{"compound": "MoReSe4", "space_group": "Pmmn", "method": "rVV10", "formation energy per atom [eV per atom]": -0.32}